Calculations on hexagonal MoTe2 (2H, P63/mmc) with 6.25% F occupancy of the Te site (1.6×10²¹ F atoms/cm³) (bulk layered crystal, periodic array of neutral dopants, at the undoped r2SCAN+rVV10 lattice, site symmetry 3m, no spin-orbit coupling) with HSE06 on r²SCAN+rVV10 geometries (remark: not checked against measurements; another form is close in energy, and other methods may prefer it) yield a calculated mean energy of the second-lowest majority-spin in-gap impurity band relative to the VBM of 0.70 eV, a calculated minimum energy of the second-lowest majority-spin defect band within the gap, measured from the valence-band edge of 0.21 eV, a calculated E_top − E_VBM of the second-lowest majority-spin impurity band in the gap of 1.07 eV, a fractional occupancy of the second-lowest impurity band in the band gap, majority spin of 22 %, a fraction of the second-lowest majority-spin impurity band in the gap localized on F of 0.0 % and a weight of the second-lowest majority-spin in-gap impurity band on the atoms neighboring F of 71 %.